{"formula": "zircon-type ZrSiO₄", "case": "Va_{Zr}, net spin 1 μB at charge -1 and 0 μB at charge -2", "xc": "r2SCAN", "remark": "one charge is never the lowest (negative U)", "mass-weighted displacement ΔQ between the charge states (-1/-2) [amu^½ Å]": 1.84, "largest displacement of an atom between the charge states (-1/-2) [Å]": 0.15}
{"formula": "amorphous In-Ga-Zn oxide (In:Ga:Zn = 2:1:1)", "case": "O atom (of a hydroxyl; neighbours Zn at 2.10 Å (which has 4 O), In at 2.21 Å (5 O), In at 2.28 Å (5 O); H at 1.007 Å; 1.01 Å from the defect) at interstitial H (charge +1; as a hydroxyl; nearest metals Ga at 2.5 Å, Zn at 2.6 Å, In at 2.7 Å, Zn at 2.8 Å and In at 3.0 Å)", "xc": "r2SCAN with half a core hole", "remark": "such values missed their lab check; a learned potential made the glass; includes a lasting rearrangement of the glass", "shift of the onset of the O K-edge absorption (relative to the same atom without the defect) [eV]": 0.96, "shift of the centroid of the O K-edge absorption (relative to the same atom without the defect) [eV]": 1.32}
{"formula": "Si₃H₈_ad → SiH₃SiH₂_ad + SiH₃_ad on Br-precovered TaSi₂(10-12) (Si-term., 7.9 Br_ad/nm²)", "case": "1.53 nm² cell", "xc": "rev-vdW-DF2", "remark": "this method missed its lab check on clean surfaces' barriers; the layer has a lower arrangement that the search missed; the surface itself rearranges; the layer rearranges into a higher form than its reference, and a lower one may exist; may include a further rebuilding of the surface; only an estimate, as no saddle converged", "energy of the transition state relative to the gas-phase reactant [eV]": 2.18}
{"formula": "amorphous 1:4:1 indium-gallium-zinc oxide", "case": "O atom (neighbours Ga at 1.83 Å (which has 4 O), Ga at 1.83 Å (4 O), Zn at 1.90 Å (4 O)), defect-free, quenched sample 1, 1 eV broadening, energy scale calibrated to ZnO's measured peak", "xc": "r2SCAN with half a core hole", "remark": "not checked against measurements; a learned potential made the glass", "peak cross-section of the O K-edge absorption (1st of 3 peaks) [Mb]": 1.44, "peak cross-section of the O K-edge absorption (2nd of 3 peaks) [Mb]": 1.44, "peak cross-section of the O K-edge absorption (3rd of 3 peaks) [Mb]": 0.44}
{"formula": "Al(N(CH3)2)3 adsorbed on Al/Sc-terminated Al3Sc(111) precovered with 6.9 Cl per nm²", "case": "2.03 nm² cell", "xc": "rev-vdW-DF2", "remark": "the layer rearranges into a higher form than its reference, and a lower one may exist", "net Bader charge on the adsorbate [e]": -0.30, "work function change on adsorption [eV]": -0.41, "highest harmonic wavenumber of the adsorbate [cm-1]": 3063}
{"formula": "InAlP₂:Se (space group P-4m2) with Se substituting 6.25% of P, [Se_P] = 1.4×10²¹ cm⁻³", "case": "ordered alloy, periodic array of neutral dopants, at the undoped r2SCAN lattice, no spin-orbit coupling", "xc": "LAK on r2SCAN geometries", "remark": "not checked against measurements", "number of free electrons per dopant": 1}
{"formula": "the gas-phase ion-pair formation e⁻ + CoF(iPr-amd) → Co(iPr-amd)⁺ + F⁻ + e⁻", "case": "iPr-amd: N,N'-diisopropylacetamidinato", "xc": "r2SCAN-D4//ωB97X-D3(BJ)", "remark": "not checked against measurements", "thermochemical threshold energy at 0 K [eV]": 8.10}
{"formula": "fourth transition state in the aqueous cleavage of the Si-N bond of SiCl(OH)2-NHSiH3 (a cluster model of nitride with leftover Cl) by HO2⁻ (keeping its O-O bond)", "case": "3 further explicit waters, etchant at 1 mol/L, associative path; at this point: Si-N breaks", "xc": "ωB97M-V/SMD//B3LYP-D4", "Si-N Wiberg bond order (bond to the leaving group)": 0.20, "intrinsic atomic orbital charge on the central Si [e]": 1.68, "intrinsic atomic orbital charge on the leaving N [e]": -0.97}
{"formula": "F diffusion along the fcc Ir Σ3[1-10](112) STGB", "xc": "r2SCAN", "remark": "this method missed its lab check", "segregation energy from its most stable site in bulk Ir (negative if bound) [eV]": -1.44}
{"formula": "dissociation step *CHC(O)CCHCHC → *CCHCHCCO + *CH on the (111) facet of Pt", "xc": "r2SCAN+rVV10//rev-vdW-DF2", "remark": "the same calculation in rev-vdW-DF2 missed its lab check", "activation barrier from the adsorbed reactant [eV]": 0.96}
{"formula": "rutile SnO2", "sg": "P42/mnm", "case": "Nb on Sn's site next to Zn on Sn's site, charge 0, spin 1/2, about Cs symmetry, nucleus: Sn with 6 O at 2.04 to 2.09 Å, 4.82 Å from the atom with the most spin, mean of 2 alike", "xc": "r2SCAN on HSE06 geometries", "remark": "the isotropic part lacks core polarization", "isotropic ¹¹⁹Sn hyperfine coupling a [MHz]": 28.2, "axial ¹¹⁹Sn hyperfine coupling b (A∥ = a + 2b) [MHz]": -0.73}
{"formula": "supported Sb_3 cluster on bare TaC(100)", "case": "lowest form found, unreacted with the surface", "xc": "r2SCAN+rVV10", "remark": "this method missed its lab check", "binding energy per atom against isolated adatoms (positive if bound) [eV]": -0.30, "energy to detach one atom as an isolated adatom [eV]": 0.20, "binding energy per atom against free atoms (positive if bound) [eV]": 3.07}